Calculated properties

Within r²SCAN+rVV10, the reaction O-H* + SiMe2(nBu)(NMe2) → O-SiMe2(nBu)* + HNMe2 (SiMe2(nBu)(NMe2) = butyl(dimethylamino)dimethylsilane) on amorphous SiO2 with 4.1 OH per nm² (1.45 nm² cell) (remark: one patch of a glass that a learned potential made; the slab has a lower form) is found to have a minimum possible magnitude of the transition state's imaginary frequency of 47 cm^-1 and a ZPE contribution to the energy of the transition state measured from the separated reactants of 0.14 eV.

The etch step (*N)2(*NH)SiF + HF(g) + HF(g) → (*N)(*NH)SiF2 + *NH + HF(g) (HF breaking the Si-N back bond (to *N), with a second HF as the proton's relay) on β-Si3N4(0001) surface with 6.0 NH2 and 6.0 NH groups per nm² (1.50 nm² surface cell) was studied in r²SCAN+rVV10 (remark: the saddle covers only part of the step), where its lower bound for the TS imaginary mode (magnitude) equals 69 cm^-1.

The reaction SiH3Cl(g) → SiH3* + Cl* (dissociative adsorption) at the two atoms of one dimer (bare Si and bare Si) on otherwise chlorine-terminated Si(001)-2×1 surface (2.36 nm² supercell) was studied in r²SCAN+rVV10 (remark: so low a frequency is only rough), where its saddle-point imaginary-mode frequency (lower bound) equals 177 cm^-1.